First-principles data

CsSeS [P-1] by r2SCAN+rVV10 → formation energy -0.82 eV/atom